Computed values

Mo-doped nonpolar orthorhombic HfO$_2$ (Pbcn) with 6.25% Mo and 3.12% compensating vacancies, both as fractions of the cation sites, no applied stress, one SQS realization with cell contents Hf$_{29}$Mo$_2$O$_{64}$ | r2SCAN+rVV10 | unit-cell volume per cation site 35.48 Å^3
reaction Ni(iPr-amd)2* → Ni(iPr-amd)* + iPr-amd* on Al/Ni-terminated NiAl(110), iPr-amd: N,N'-diisopropylacetamidinate | RPBE//rev-vdW-DF2 (remark: the barrier may be far too high, as the path may not begin at the reactant's lowest pose; only an estimate, as no saddle converged) | E$_{TS}$ relative to the gas-phase reactant 2.22 eV
TaAl3 (I4/mmm), D022 structure, in tension along [110], other stresses relaxed | r²SCAN | elastic strain energy per atom under a tensile strain of 1% 1.5 meV/atom | elastic strain energy per atom under a tensile strain of 2.5% 9.1 meV/atom | elastic strain energy per atom under a tensile strain of 5% 33.6 meV/atom | elastic strain energy per atom under a tensile strain of 7.5% 70.0 meV/atom | elastic strain energy per atom under a tensile strain of 10% 115.4 meV/atom | elastic strain energy per atom under a tensile strain of 12.5% 167.3 meV/atom
a-InGaZnO (In:Ga:Zn = 1:3:2), Ga atom (bonded to 4 O; 3.96 Å from the defect) at an O vacancy holding one H (charge -1; as H on metal; the missing O was bonded to 1 In, 1 Ga and 2 Zn; nearest metals Ga at 1.5 Å, Zn at 1.9 Å, Zn at 2.6 Å, In at 2.7 Å and Ga at 3.6 Å) | r²SCAN (remark: not checked against measurements; a learned potential made the glass; it may ionize in a larger cell; metals trap two of the electrons, and in HSE06 such forms are almost never as stable as charge +1; without the cell's charged background, about 0.2 eV higher per unit of positive charge; with the core hole its sign may differ) | ΔE$_B$(Ga 1s, initial state) with respect to the pristine-film Ga average -0.09 eV | Ga 1s BE shift (initial state only, same atom, defective minus pristine) 0.00 eV
SiO$_2$ on the polar planes of SiC (4H polytype), O atom (bonded to 2 Si at 1.61 to 1.62 Å with an angle of 165°; 2.9 Å from the defect's centre; 2.5 Å into the amorphous SiO2 from the interface at the Si face (0001) of 4H-SiC) at a Si dangling bond (backed by three C) with added F (charge 0; 0.1 Å into the 4H-SiC from the interface at the Si face (0001) of 4H-SiC) in a stack | r2SCAN ΔSCF on HSE06 geometries (remark: atoms' shifts narrowly missed their lab check; one small model of the interface) | ΔE$_B$(O 1s) relative to the same atom in the defect-free system -0.17 eV
gas-phase dissociation ZrCp(OH) → Zr(OH) + Cp | r2SCAN-D4//ωB97X-D3(BJ) (remark: not checked against measurements) | BDE(0 K) 4.63 eV
chd adsorbed on Mo(110), chd: 1,3-cyclohexadiene | rev-vdW-DF2 (remark: this method missed its lab check) | adsorption energy E$_{ads}$ (negative = bound) -2.67 eV | ΔE$_{form}$ (ref. CH$_4$(g) and H$_2$(g)) 3.88 eV
gas-phase reaction Al(CH3)2I → Al(CH3)I + CH3 | ωB97M(2)//PBE0-D3(BJ) (remark: not checked against measurements) | ΔH$_{rxn}$ at 298 K 346.1 kJ mol⁻¹